Computed values

HfCoSi in Pnma, Cd_Hf, 1 in every 8 substituted
functional: PBEsol
density of states within about 0.4 eV of the Fermi level: 0.685 states/eV per atom

TaFe4Rh in F-43m, Ru_Fe, 1 in every 16 substituted
functional: PBEsol
density of states within about 0.4 eV of the Fermi level: 1.119 states/eV per atom
spin polarisation near the Fermi level: -1.79 %
net spin moment of the cell: 25.08 μB
largest spin moment on one atom: 1.765 μB

AuCu5Sn3Bi3 in P3m1, Fe_Cu (site 1 of 5), 1 in every 15 substituted
functional: AM05
density of states within about 0.4 eV of the Fermi level: 0.450 states/eV per atom
spin polarisation near the Fermi level: -11.78 %
net spin moment of the cell: 2.633 μB
largest spin moment on one atom: 2.378 μB

zirconium disilicide (ZrSi2) in C2/c, Sn_Zr, 1 in every 10 substituted
functional: r2SCAN
density of states within about 0.4 eV of the Fermi level: 0.237 states/eV per atom